compound & case & method & remark & gallium-71 quadrupolar coupling C_Q [MHz] & quadrupolar asymmetry parameter ηQ \\
\hline
amorphous Ga-Zn oxide (Ga:Zn = 5:1) & Ga atom (bonded to 4 O; 2.51 Å from the defect) at an O vacancy (charge +2; the missing O was bonded to 3 Ga; nearest metals Ga at 2.2 Å, Ga at 2.4 Å, Ga at 2.5 Å, Ga at 2.5 Å and Ga at 2.8 Å) & DFT-r2SCAN & such values missed their lab check; a learned potential made the glass; includes a lasting rearrangement of the glass & -21.6 & 0.24 \\